Simulation summary

Q: What does rev-vdW-DF2 on r²SCAN+rVV10 geometries give for one Cu atom on free-standing monolayer h-BN with a single B vacancy whose 3 rim atoms are replaced by O (remark: not checked against measurements)?
A: The cross-layer diffusion barrier starting at the landing site is 2.43 eV.